DFT results

the coincidence interface of Al3Sc(111) with Si-terminated 3C-SiC(111), matched at 4:13 surface cells, rotated by 13.9°, SiC strained by 4.1% and 4.1% by r²SCAN (remark: an idealized interface; the partner is strained, as a thick film wouldn't be) -> shortest Al-C distance across the interface 3.12 Å, shortest Al-Si distance across the interface 2.53 Å, shortest Sc-C distance across the interface 3.06 Å, shortest Sc-Si distance across the interface 2.69 Å
coincidence interface of CoAl(110) with Si-terminated 3C-SiC(111), 8:11 heterointerface supercell, azimuthal angle 12.4°, misfit strain of 3.1% and -3.3% accommodated in SiC by r²SCAN (remark: an idealized interface; the interface was relaxed in a higher electronic state) -> shortest Al-C distance across the interface 2.99 Å, shortest Al-Si distance across the interface 2.51 Å, shortest Co-C distance across the interface 2.82 Å, shortest Co-Si distance across the interface 2.31 Å